Simulation summary

compound; space group; method; formation energy [eV/atom]
Pd8HfMg2; C2/m; DFT (r2SCAN); -0.61
PdLaSb; P6_3mc; r2SCAN+rVV10; -1.26
K2SeCl8; C2/m; r2SCAN+rVV10; -1.09
CoVB; Pmma; DFT (r2SCAN); -0.56
VCdAgO4; Pnma; DFT (r2SCAN); -1.76
FeLa4O8; Cmmm; r2SCAN+U; -3.21
Ir2Nb2Sr; I4/mmm; DFT (r2SCAN); -0.49
AgTa(PO4)2; C2/m; DFT (r2SCAN); -2.34